Computed values

r2SCAN with spin–orbit coupling run on PdV4Te8 (R-3m) finished: orbital moments (spins along a, Pd) = 0.048 μB